DFT results

(10-10)-oriented Ru2Y surface in P63/mmc, no. 194, film thickness 4.5 Å by MS1 (remark: doubtful: it includes the strain energy of another functional's geometry) => surface energy γ 1.95 J/m2
(11-20)-oriented AgMg7Pd2 surface in P3m1, no. 156, film thickness 6.9 Å by MACE-MPA-0 (machine-learned potential) (remark: doubtful: the cell's symmetry or starting geometry may have kept it from a lower structure) => surface energy γ 0.71 J/m2
(111)-oriented AsFe3 surface in Pm-3m, no. 221, film thickness 6.2 Å by PBEsol => surface energy γ 1.44 J/m2
(010)-oriented Mg3SeTe2 surface in Cc, no. 9, film thickness 20.0 Å by PET-MAD-S 1.6 (machine-learned potential) => surface energy γ 0.45 J/m2
(100)-oriented MoW5 surface in C2/m, no. 12, film thickness 14.2 Å by EAM (force field) => surface energy γ 3.08 J/m2
IrCo in P-6m2, (11-20) surface, 4.0 Å film by r2SCAN+rVV10 (remark: doubtful: the cell isn't fully relaxed) => surface energy γ 3.16 J/m2
PbSn2Te3 in Immm, (100) surface, 6.7 Å film by r2SCAN+rVV10+SOC (remark: doubtful: it includes the strain energy of another functional's geometry) => surface energy γ 0.53 J/m2
(110)-oriented AlTi2W surface in P4/mmm, no. 123, film thickness 4.6 Å by PET-MAD-S 1.6 (machine-learned potential) => surface energy γ 2.33 J/m2
(100)-oriented InTi8 surface in I4/mmm, no. 139, film thickness 4.4 Å by HSE06 (remark: doubtful: it includes the strain energy of another functional's geometry) => surface energy γ 2.24 J/m2
(100)-oriented AlPt8 surface in I4/mmm, no. 139, film thickness 16.5 Å by r2SCAN+SOC (remark: doubtful: it includes the strain energy of another functional's geometry) => surface energy γ 2.22 J/m2
(10-10)-oriented CaCuSn surface in P-62m, no. 189, film thickness 12.7 Å by optB88-vdW (remark: doubtful: it includes the strain energy of another functional's geometry) => surface energy γ 1.13 J/m2
(100)-oriented Pb3SSeTe surface in C2/m, no. 12, film thickness 19.5 Å by optB86b-vdW (remark: doubtful: it includes the strain energy of another functional's geometry) => surface energy γ 0.54 J/m2
V2Fe3Si in P63/mmc, (10-10) surface, 12.0 Å film by PBEsol (remark: doubtful) => surface energy γ 3.16 J/m2
(001)-oriented NaO4S surface in P-1, no. 2, film thickness 17.3 Å by PET-OMAD-S (machine-learned potential) => surface energy γ 0.21 J/m2
Fe6PtNi2 in C2/m, (001) surface, 10.5 Å film by HSE06 (remark: doubtful: it includes the strain energy of another functional's geometry) => surface energy γ 1.93 J/m2
Pd5Au2Zn2 in C2/m, (010) surface, 7.9 Å film by HSE06 (remark: doubtful: it includes the strain energy of another functional's geometry) => surface energy γ 1.30 J/m2